| Crystal | Space group | Functional | Result |
|---|---|---|---|
| Mg5ZnIn2 | No. 139 | DFT (r2SCAN) | d_NN(Mg–Mg) 3.04 Å; Mg–Zn nearest-neighbor distance 3.04 Å; d_NN(In–In) 3.14 Å |
| Sc4RhIn12 | No. 229 | DFT (r2SCAN) | Rh–In nearest-neighbor distance 2.58 Å; d_NN(In–In) 3.04 Å; Sc–In nearest-neighbor distance 3.24 Å |
| Ca2Pd3Al9 | No. 63 | DFT (r2SCAN) | Pd–Al nearest-neighbor distance 2.58 Å; Ca–Al nearest-neighbor distance 3.06 Å |
| CaSc5Zn6 | No. 71 | DFT (r2SCAN) | Sc–Zn nearest-neighbor distance 2.81 Å; Ca–Zn nearest-neighbor distance 3.05 Å |
| Cs2SrCoF6 | No. 225 | r2SCAN+U | Co–F nearest-neighbor distance 2.07 Å; Sr–F nearest-neighbor distance 2.40 Å; Cs–F nearest-neighbor distance 3.17 Å |
| SrFe2P4 | No. 139 | DFT (r2SCAN) | Fe–P nearest-neighbor distance 2.15 Å; Sr–P nearest-neighbor distance 3.12 Å |
| C9H11NO3S | No. 11 | r2SCAN+rVV10 | H–N nearest-neighbor distance 1.01 Å; C–H nearest-neighbor distance 1.08 Å; C–O nearest-neighbor distance 1.22 Å; d_NN(C–C) 1.36 Å; C–S nearest-neighbor distance 1.66 Å |
| Gd2AgHg | No. 225 | DFT (r2SCAN) | Gd–Ag nearest-neighbor distance 3.20 Å; Gd–Hg nearest-neighbor distance 3.20 Å |